## C [Fd-3m], Li on C's site, net spin 3 μB at charge 0 and 2 μB at charge -1
DD-r2SCAN results
remark: the spin is unsure; such values missed their lab check
relaxation energy in charge state 0, from the equilibrium geometry of charge state -1: 0.22 eV
Huang–Rhys factor on the q = 0 potential energy surface, starting from the q = -1 structure: 3.2
1D effective phonon energy ħΩ, charge 0, 0/-1 CCD: 69 meV
relaxation energy in charge state -1, from the equilibrium geometry of charge state 0: 0.23 eV
Huang–Rhys factor on the q = -1 potential energy surface, starting from the q = 0 structure: 3.6
1D effective phonon energy ħΩ, charge -1, 0/-1 CCD: 63 meV

## non-crystalline Ga-Zn oxide of metal composition Ga:Zn = 1:2, Ga atom (neighbours O at 1.83, 1.84 and 1.90 Å; H at 1.65 Å; nearest metal Ga at 3.04 Å; 1.65 Å from the defect) at an O vacancy holding one H (charge 0; as H on metal; the missing O was bonded to 1 Ga and 3 Zn; nearest metals Zn at 1.7 Å, Zn at 2.0 Å, Zn at 2.1 Å, Ga at 2.2 Å and Zn at 3.3 Å)
LAK on r2SCAN geometries results
remark: not checked against measurements; a learned potential made the glass; the isotropic part lacks core polarization; this form is never the stable one in HSE06
⁶⁹Ga Fermi-contact hyperfine constant: 580 MHz
smallest-magnitude ⁶⁹Ga A-tensor principal value: 550 MHz
⁶⁹Ga hyperfine coupling Ayy (intermediate-magnitude principal value): 551 MHz
⁶⁹Ga hyperfine tensor eigenvalue of greatest magnitude: 640 MHz

## h-boron nitride, Mg_B defect, at the measured lattice, charge 0, spin 1/2, about C1 symmetry, nucleus: B with 3 N at 1.43 to 1.45 Å, 1.43 Å from the atom with the most spin
HSE06 results
remark: in a test radical the isotropic part was over 25% off the all-electron value
isotropic hyperfine parameter a for ¹¹B: -11.5 MHz
b(¹¹B) (A∥ = a + 2b): 5.08 MHz

## Ni2Si (dinickel silicide) [Pnma, No. 62], Al_Si defect
PBEsol on r2SCAN geometries results
remark: not checked against measurements
solution energy of Al relative to bulk Al and bulk Si: 0.16 eV

## gas-phase ligand exchange NiCp(NO) + Al(CH3)3 → Ni(CH3)(NO) + Al(CH3)2Cp
PBE0-D3(BJ)//ωB97X-D3(BJ) results
remark: not checked against measurements; spin-contaminated
enthalpy change from reactants to products at 298 K: 137.2 kJ/mol

## α-quartz silicon dioxide [P3221, No. 154], (Cu_i + C_O) complex, net magnetization 1 μB (q = +2), 2 μB (q = +1)
DD-r2SCAN results
remark: may be a broken-symmetry spin state; the spin is unsure
mass-weighted lattice relaxation ΔQ between the +2 and +1 charge states: 6.38 amu^½ Å
largest atom displacement on changing charge state, +2/+1: 0.73 Å

## the gas-phase reaction Hf(CH3)2Cp2 + SiH(OSiH3)3 → Hf(Si(OSiH3)3)(CH3)2Cp + CpH, second reactant: a molecular model of a hydride; surface modeled: silica
ωB97X-D3(BJ) results
remark: the new group bends back onto the metal, which a surface may not allow
molar reaction entropy ΔrS at T = 298 K and p = 1 bar: 15.6 J/(mol K)
zero-point vibrational energy contribution to the heat of reaction: -5.5 kJ/mol

## MgO (magnesia) [Fm-3m, No. 225], (H_i + Al_Mg) complex, charge +1, spin 1/2, about Cs symmetry, nucleus: Mg with 1 H at 1.87 Å and 6 O at 2.07 to 2.20 Å, 1.87 Å from the atom with the most spin, mean of 2 alike
r2SCAN on HSE06 geometries results
remark: this charge is never the stable one; the isotropic part lacks core polarization
isotropic HFCC of magnesium-25: 1.73 MHz
axial component b of the ²⁵Mg hyperfine tensor (A∥ = A_iso + 2b): -0.71 MHz

## substitutional Nb on one Si site 3.2 Å below the Si-terminated Mo3Si(110) surface
rev-vdW-DF2 results
remark: this method missed its lab check on pure metals
substitution energy E_sub (Nb on the Si site, elemental solid reference states): 1.91 eV

## non-crystalline In-Zn oxide of metal composition In:Zn = 1:2, hydroxyl's O at interstitial H (charge +1)
r2SCAN with half a core hole results
remark: such values missed their lab check; a learned potential made the glass; some sites aren't minima in HSE06; some sites include a lasting rearrangement of the glass
27-site average of the O K-shell photoabsorption threshold Eth (0.25 Mb crossing, 1 eV smearing, calibrated to the experimental ZnO peak position): 533.45 eV
O K-edge XANES onset energy (minimum across 27 sites, 0.25 Mb cross-section criterion, 1 eV broadening, energy scale aligned with the measured ZnO peak): 532.62 eV
highest O K-edge XAS onset energy among 27 sites (at a cross section of 0.25 Mb, broadened by 1 eV, aligned to the experimental ZnO peak): 534.15 eV
standard deviation (1σ) of the O K-edge absorption onset over 27 sites: 0.38 eV
O K-edge XAS onset energy averaged over the 3 sites coordinated by 2 In (at a cross section of 0.25 Mb, broadened by 1 eV, aligned to the experimental ZnO peak): 532.98 eV
mean O K-edge absorption threshold energy over the 6 sites coordinated to 2 In and 1 Zn (defined at 0.25 Mb, 1 eV broadening, energy axis calibrated on the measured ZnO peak): 533.43 eV

## amorphous In-Ga-Zn-O (In:Ga:Zn = 2:1:1), H atom (neighbours Zn at 1.67 Å (which has 3 O), In at 1.83 Å (4 O); nearest O at 2.32 and 2.72 Å) at an O vacancy with one H 3.4 Å away (charge 0; as H on metal; the missing O was bonded to 3 In and 1 Zn; the metals nearest to the vacant site are Ga at 1.7 Å, In at 1.8 Å, In at 2.3 Å, Zn at 2.9 Å and In at 3.6 Å)
LAK on r2SCAN geometries results
remark: not checked against measurements; a learned potential made the glass; this form is never the stable one in HSE06
isotropic part of the ¹H hyperfine tensor: 8.5 MHz
¹H hyperfine interaction along the principal axis of weakest coupling: 7.0 MHz
A_mid(¹H) (hyperfine principal value of intermediate magnitude): 7.7 MHz
A_max(¹H) (hyperfine principal value of largest magnitude): 10.9 MHz

## bare Ta(110), surface Ta atom (bonded to 10 Ta, and to N of the adsorbate; level with the adsorbate-free surface's top heavy atom; one of 3 alike) beside the adsorbed product of the step NH2* → NH* + H* (earlier: NH2 is adsorbed alone), coverage 0.81 per nm²
PBEsol ΔSCF on r2SCAN+rVV10 geometries results
remark: the product may have lower forms
EB(Ta 4f7/2) (EF = 0, calibrated to one experimental line): 22.03 eV
ΔEB(Ta 4f7/2) relative to the substrate line: 0.46 eV

## oxidation of the Si-Si bond of a cluster-model native oxide of silicon, SiH(OSiH3)(SiH3)-SiH3, by H2O2 with added HF in water, 3 extra explicit H2O, preassociated etchant at 1 mol/L, multistep oxidation
ωB97M-V/C-PCM//B3LYP-D4 results
remark: this method missed its lab check; in ωB97M-V/SMD it lies below a neighboring minimum, so is no barrier from that side
Gibbs energy change at 25 °C on going from the separated reactants to transition state 1 (Si-O formation accompanied by 2 H transfers): 81.7 kJ/mol

## amorphous In-Ga-Zn-O (In:Ga:Zn = 2:1:3), In atom (bonded to 5 O at 2.10 to 2.18 Å), quenched structure 3, no defects
r2SCAN with semicore states results
remark: such values missed their lab check, which had only other elements; a learned potential made the glass
¹¹⁵In C_Q: 233 MHz

## 4H-silicon carbide, (V_Si + B_Si) complex, most stable configuration of each charge state
HSE06 results
remark: the spin is unsure; not checked against measurements
lowest principal value of the elastic dipole tensor for q = -1, EF = E_VBM (positive = expansive): -8.7 eV
intermediate principal value of the elastic dipole tensor (positive = expansive) for charge state -1, Fermi level at the VBM: -2.4 eV
elastic dipole tensor, max. principal value (q = -1, EF at VBM, > 0 for expansion): -1.4 eV

## P_Si defect near the polar-face SiO2/4H-SiC interface, 1.4 Å into the 4H-SiC from interface 2, the C face, (000-1), of 4H-SiC against SiO2, at a site bonded to 4 C, Fermi level at the VBM of 4H-SiC, against black P and Si
r2SCAN results
remark: one site in one model; not checked against measurements
formation energy (q = +1): -0.36 eV

## Sc adatom on a free-standing h-BN monolayer with a 21.8° 5-7 grain boundary with N-N bonds
rev-vdW-DF2 on r2SCAN+rVV10 geometries results
remark: the same calculation in r2SCAN+rVV10 missed its lab check; the highest hop lies on one face, not in the crossing
energy at the top of the pass-through barrier, relative to the atom far from the sheet: 0.01 eV
energy of the penetration transition state referenced to the adatom on the pristine sheet: 0.55 eV

## fluorinated α-phase Al2O3(0001) with 15.3 F per square nanometre, ligand transfer F* + Al(CH3)3 → CH3* + AlF(CH3)2, which hands CH3 to a top Al atom (originally bonded to 3 O and 3 F; already with 2 CH3 in place of as many F), lateral cell area of 1.37 nm²
r2SCAN+rVV10 results
remark: this method missed its lab check on barriers; a lower path may exist; a surface atom is also pulled from its site; other bonds change too; the saddle may be that of another motion
reaction barrier with respect to the adsorbed reactant: 1.31 eV
relative energy of the transition state, with the separated reactants as zero: 0.82 eV
reverse barrier height referenced to an intermediate: 0.76 eV
overall energy barrier, desorption included (largest energy rise from any state to any later state): 2.19 eV

## (001)-oriented polar orthorhombic Hf0.5Zr0.5O2 (space group Pca2_1) between short-circuited (110)-oriented tungsten electrodes, 8 cation planes thick, ordered alloy, bcc W strained to fit the film, abrupt single-domain model, polarization counted from cubic fluorite, with Mg in place of all the outermost cations and 1 O removed for each outermost cation at its top interface, at the bottom electrode
LDA on r2SCAN+rVV10 geometries results
remark: the same calculation in r2SCAN+rVV10 missed its lab check; includes any change in the interface's bonding
ΔφBn on switching P from pointing toward the electrode to pointing away from it: -0.28 eV

## one adsorbed Cr atom on an Cu(111) substrate
PBEsol results
remark: the same calculation in r2SCAN+rVV10 missed its lab check on metal adatoms
ΔE_ads from the free atom (negative = exothermic): -2.555 eV

## cubic gallium(III) arsenide, (V_Ga + O_As) complex, net magnetization 2 μB (q = 0), 1 μB (q = -1)
HSE06 results
remark: from an extrapolated curve; such values missed their lab check
relaxation energy in charge state 0, from the equilibrium geometry of charge state -1: 0.17 eV
Huang–Rhys factor on the q = 0 potential energy surface, starting from the q = -1 structure: 15

## bare silicon (001) surface with a 2×1 reconstruction, band of the twist of SiH2 bonded to Cl and Ge (one mode per cell) at the reacting site after the step SiH3Cl(g) → SiH2Cl* + H* (at neighbouring atoms of two dimers in one row (bare Si and bare Ge)), lateral cell size 2.4 nm²
PBEsol results
remark: not checked against measurements; the product may have lower forms
IR intensity per cell with the field normal to the surface: 0.0 km/mol

## gaseous YOCl, name: chlorooxoyttrium
binary-encounter-Bethe (BEB) theory on G0W0 levels//ωB97X-D3(BJ) results
remark: not checked against measurements
total electron ionization (EI) cross-section maximum: 11.0 Å²
electron ionization (EI) cross-section peak energy: 70 eV

## first transition state of the Si-N bond-breaking wet-etch reaction of Si(OH)3-NHSiH3 (SiN_x cluster model) with aqueous OH⁻, no further explicit waters, etchant at 1 mol/L, associative path; at this point: Si-O forms
ωB97M-V/SMD//B3LYP-D4 results
Wiberg bond index of the Si–N bond to the leaving group: 0.74
partial charge on the central Si from IAO population analysis: 1.86 e
IAO-derived partial atomic charge on the N being displaced: -1.21 e
Wiberg bond index of the forming Si–O bond: 0.19

## amorphous Ga-Zn oxide (Ga:Zn = 1:1), O atom (bonded to 2 Ga and 1 Zn; 3.29 Å from the defect) at an O vacancy with one H 2.4 Å away (charge -1; as H on metal; the missing O was bonded to 1 Ga and 2 Zn; the metals nearest to the vacant site are Ga at 1.4 Å, Zn at 1.6 Å, Zn at 1.7 Å, Ga at 3.3 Å and Ga at 3.4 Å)
r2SCAN results
remark: such values missed their lab check; a learned potential made the glass; metals trap two of the electrons
electric quadrupole coupling constant C_Q of the O-17 nucleus: 3.84 MHz
asymmetry ηQ of the quadrupole coupling tensor: 0.80

## fluorine-passivated anatase TiO2(101), 5.2 terminal + 5.2 bridging F per nm², O atom (in Cl2MoO2; bonded to Mo, and to 2 Ti of the surface) of reacted MoO2Cl2 (turned into Cl2FMoO2 (with F from the slab, on F and Ti)), adsorbate coverage of 0.86 per nm²
PBEsol ΔSCF on r2SCAN+rVV10 geometries results
remark: its lab check passed, but had no case like this; other products may be lower
binding energy Eb of the oxygen 1s level with respect to the vacuum level of the surface without adsorbates (calibrated to one measured line): 537.43 eV
ΔEB(O 1s) relative to the substrate line: 0.17 eV

## reaction HfH(NH2)CpCl2* → HfH(NH2)Cl2* + (Cp)* on Hf/N-terminated HfN(100)
harmonic transition-state theory on optB88-vdW//rev-vdW-DF2 results
remark: the same calculation in rev-vdW-DF2 missed its lab check on barriers
log10 of the forward rate coefficient in s⁻¹ at 200 °C: 5.0
log10 of the forward rate coefficient in s⁻¹ at 300 °C: 6.3
log10 of the forward rate coefficient in s⁻¹ at 400 °C: 7.3
300 °C reverse rate constant per site at unit coverages, log10(k/s⁻¹): 2.2

## pristine Ir(111), ordered monolayer of the phosphonic acid C12H24F3O3P (R-PO(OH)2 → RPO3H* + ½ H2, R = 12,12,12-trifluorododecyl), coverage 4.49 molecules nm⁻², 2 per surface cell
r2SCAN+rVV10 on rev-vdW-DF2 geometries results
remark: not checked against measurements; a thicker slab probably binds a little more strongly
reaction energy per molecule relative to the uncoated surface and gas-phase molecules (negative = favorable): -2.50 eV

## zero-bias (short-circuit) capacitor with Ir(110) contacts on both faces of a P42/nmc Hf0.5Zr0.5O2(100) layer, 8 cation planes thick, ordered alloy, clamped to the polar phase's lattice, pseudocubic indices, fourfold axis in the plane along the polar phase's long axis, fcc Ir strained to fit the film, abrupt single-domain model
r2SCAN+rVV10 results
remark: not checked against measurements
out-of-plane zero-field polarization of the structure at the film center, relative to cubic fluorite: 0.0 μC/cm²
electric flux density at the center of the film: 0.0 μC/cm²
out-of-plane strain at the film centre with respect to bulk constrained to the same in-plane lattice: 0.2 %

## the first transition state in the aqueous cleavage of the Si-O bond of SiF3-OAl(OH)2(H2O) (a cluster model of a silicate of Al) by water, 3 further explicit waters, in pure water, associative path; at this point: Si-O forms and H transfer
B3LYP-D4/C-PCM results
Si(central)–O(leaving) bond length: 1.611 Å
imaginary frequency magnitude: 647 cm^-1
interatomic distance r(Si-O) for the developing bond: 1.841 Å
angle between the incoming and leaving groups at the reaction center: 93 °

## SrTiO3 glass, reaction Sr-O + HF → Sr-F + H-O of one molecule with one Sr-O bond, on average for 3 bonds taken as representative
rev-vdW-DF2 on r2SCAN+rVV10 geometries results
remark: the same calculation in r2SCAN+rVV10 missed its lab check on reaction energies; a learned potential made the glass; the search is unsure in glasses with a metal; at some sites the attacked bond doesn't fully break
energy change on reaction, starting from the free gas and the gas-free glass (negative when favoured): -0.74 eV

## SiH2I2 + AlI3 → SiHI3 + AlHI2 (gas-phase ligand exchange)
transition-state theory with Eckart tunneling on ωB97M-V//ωB97X-D3(BJ) results
remark: not checked against measurements
log10 k at 100 °C (high-pressure limit, k in cm³ molecule⁻¹ s⁻¹): -26.4
log10 k at 200 °C (high-pressure limit, k in cm³ molecule⁻¹ s⁻¹): -24.3
log10 k at 300 °C (high-pressure limit, k in cm³ molecule⁻¹ s⁻¹): -22.9
log10 k at 400 °C (high-pressure limit, k in cm³ molecule⁻¹ s⁻¹): -22.0